1. the gas-phase dissociative ionization e⁻ + SiHFCl → SiHF⁺ + Cl + 2 e⁻: ωB97M-V//ωB97X-D3(BJ) (remark: not checked against measurements) thermochemical threshold at 0 K 12.71 eV
2. polar dissociation of an isolated CHClI2 molecule to CHClI⁺ and I⁻ by electron impact: ωB97M-V//ωB97X-D3(BJ) (remark: not checked against measurements) thermochemical threshold at 0 K 6.89 eV
3. the gas-phase dissociative ionization e⁻ + Zr(MeCp)Me → ZrMe + MeCp⁺ + 2 e⁻: B2GP-PLYP-D3(BJ)//ωB97X-D3(BJ) (remark: not checked against measurements; a ground state's spin is unsure; spin-contaminated) thermochemical threshold at 0 K 12.59 eV
4. gas-phase dissociative electron attachment e⁻ + InEt2Cl → InEt2 + Cl⁻: CCSD(T)//ωB97X-D3(BJ) (remark: not checked against measurements) thermochemical threshold at 0 K 0.82 eV